[hybrid DFT (HSE06)] RbLuW2O8 (I-4): E_f = -2.43 eV/atom
[DFT-PBE] YMg3 (Pm-3m): E_f = -0.07 eV/atom
[DFT-PBE] rubidium sodium aluminum antimonide (Rb2NaAlSb2) (Ibam): E_f = -0.47 eV/atom
[DFT (r2SCAN)] Y4Zn2Bi3 intermetallic (P6_3/mmc): E_f = -0.86 eV/atom
[DFT (r2SCAN)] CaPt3 intermetallic (Pm-3m): E_f = -0.63 eV/atom
[DFT-PBE] chromium cobalt carbide (Cr2CoC) (Pnma): E_f = -0.04 eV/atom
[r²SCAN+U] potassium palladium chromium fluoride (KPdCrF6) (P4/nmm): E_f = -2.52 eV/atom
[DFT (r2SCAN)] iron chloride (Fe3Cl8) (C2): E_f = -1.08 eV/atom
[HSEsol] Rb2AlS2I (Cccm): E_f = -1.47 eV/atom
[r²SCAN+rVV10] thallium indium bromide (Tl2InBr3) (Amm2): E_f = -0.87 eV/atom
[DFT-PBE] LuCoGa5 intermetallic (P4/mmm): E_f = -0.43 eV/atom
[hybrid DFT (HSE06)] barium bismuth iodide (Ba2BiI) (R-3m): E_f = -1.53 eV/atom
[r²SCAN+rVV10] potassium copper selenide (KCu4Se3) (P4/mmm): E_f = -0.45 eV/atom
[DFT (r2SCAN)] Y2Mn3Co14 (R-3m): E_f = -0.05 eV/atom
[DFT-PBE] SrCu4Sn2 intermetallic (I4/mcm): E_f = -0.22 eV/atom
[HSEsol] lithium cadmium sulfide (Li2CdS2) (P-4m2): E_f = -1.12 eV/atom